Simulation summary

tetragonal HgIn2GeN4 in I-42m, (114) slab
functional: DFT (r2SCAN)
surface energy: 1.68 J/m²

orthorhombic CaMnO3, (121) slab
functional: r2SCAN+U+rVV10
surface energy: 1.61 J/m²

monoclinic RbZnPO4 in P21, (20-1) slab
functional: DFT (r2SCAN)
surface energy: 0.53 J/m²

rhombohedral Bi3ScO6 in R-3, (10-10) slab
functional: DFT (r2SCAN)
surface energy: 0.41 J/m²

LiNbO3-type MgGeO3, (10-10) slab
functional: DFT (r2SCAN)
surface energy: 1.58 J/m²

HfGeTe3 in Pnma, (100) surface
functional: r2SCAN+rVV10
surface energy: 0.25 J/m²

cubic Fe5Co3 in Im-3m, (211) slab
functional: RPBE
surface energy: 2.35 J/m²

orthorhombic W4Re in Fmmm, (113) slab
functional: DFT (r2SCAN)
surface energy: 3.59 J/m²

rhombohedral La2MgNi9 in R3m, (01-18) slab
functional: DFT (r2SCAN)
surface energy: 1.60 J/m²

trigonal Hf6C in P-31m, (0001) slab
functional: DFT (r2SCAN)
surface energy: 2.06 J/m²

tetragonal NaTl3Se4 in P4/mcc, (110) slab
functional: DFT (r2SCAN)
remark: may be polar
surface energy: 0.47 J/m²

cubic Zr4Ni2N in Fd-3m, (111) slab, ISPIN = 1
functional: DFT (PBEsol)
surface energy: 2.10 J/m²

tetragonal CeZn2Al2 in I4/mmm, (112) slab
functional: DFT (r2SCAN)
surface energy: 1.21 J/m²

hexagonal Ho5Tl3 in P63/mcm, (10-10) slab
functional: DFT (r2SCAN)
surface energy: 1.12 J/m²

cubic W31In in Fm-3m, (111) slab
functional: DFT (r2SCAN)
surface energy: 3.48 J/m²

tetragonal InGa3(NO2)4(NO3)16 in I-4, (001) slab
functional: r2SCAN+rVV10
remark: may be polar
surface energy: 0.25 J/m²

orthorhombic Ta3Ru4Cu in Pmmm, (001) slab
functional: DFT (r2SCAN)
surface energy: 2.45 J/m²

orthorhombic HgCdPCl in Pmma, (001) slab
functional: r2SCAN+rVV10
surface energy: 0.21 J/m²

Hf3Rh4Si4 in Immm, (110) surface
functional: DFT (r2SCAN)
surface energy: 2.20 J/m²

tetragonal TlCu4Se3 in P4/mmm, (101) slab
functional: DFT (PBEsol)
surface energy: 0.33 J/m²

maslovite (BiPtTe), (201) slab
functional: RPBE
surface energy: 0.38 J/m²

orthorhombic BiSb3O4Br4 in Amm2, (013) slab
functional: r2SCAN+rVV10
surface energy: 0.39 J/m²

tetragonal Sm2Ru5Ga9 in I4/mmm, (103) slab
functional: DFT (r2SCAN)
surface energy: 1.55 J/m²

Ru2FeSi in Fm-3m, (211) surface
functional: r2SCAN+rVV10
surface energy: 3.14 J/m²